Simulation summary

crystal, space group, case, method, remark, defect formation energy [eV]
PdIrCs2O6, "P-3m1, No. 164", "H_i (q = 0), 30 atoms per supercell, pure elements as reference", PET-OMat-S (machine-learned potential), not the ground state, -1.2
MoNb3S7Se, "R3m, No. 160", "V_S (q = 0) (site 4 of 7), 36 atoms per supercell, pure elements as reference", r2SCAN+SOC, doubtful: it includes the strain energy of another functional's geometry, 2.3
Ru12Mo3W, "P-6m2, No. 187", "Mo_Ru (q = 0) (next to 3 Mo, 8 Ru and 1 W), 48 atoms per supercell, pure elements as reference", r²SCAN, -, 0.6
Ag2Au9Sr3, "C2/m, No. 12", "V_Sr (q = 0) (16-fold site), 28 atoms per supercell, pure elements as reference", MACE-MPA-0 (machine-learned potential), -, 3.4